Simulation summary

Within optB88-vdW//rev-vdW-DF2, the reaction Ru(C2H5)Cp(CO)2* + O* → Ru(C2H4)Cp(CO)2* + OH* on Ru(0001) (remark: the same calculation in rev-vdW-DF2 missed its lab check) is found to have a reaction barrier referenced to the separately adsorbed reactants of 1.74 eV. Within optB88-vdW//rev-vdW-DF2, the surface reaction CH$_3$OH(ads) + F(ads) → CH$_3$O(ads) + HF(ads) on Rh(111) (remark: the same calculation in rev-vdW-DF2 missed its lab check; a lower minimum lies just before the saddle) is found to have a reaction barrier referenced to the separately adsorbed reactants of 0.11 eV. the reaction MoH* + H* → Mo* + H$_2$* on Mo(111) was studied in optB88-vdW//rev-vdW-DF2 (remark: the same calculation in rev-vdW-DF2 missed its lab check; a lower minimum lies just before the saddle; only an estimate, as no saddle converged), where its reaction barrier referenced to the separately adsorbed reactants equals 0.97 eV. Within r2SCAN+rVV10//rev-vdW-DF2, the reaction CH* + O* → OH* + C* on Ir(111) (remark: the same calculation in rev-vdW-DF2 missed its lab check) is found to have a reaction barrier referenced to the separately adsorbed reactants of 2.02 eV.